## Cu4SnSiS6 (Cm)
B1WC results
remark: doubtful: it includes the strain energy of another functional's geometry
mixing energy relative to Cu₂SiS₃ and Cu₂SnS₃ in the Cmc21 structure: 5.396 meV/atom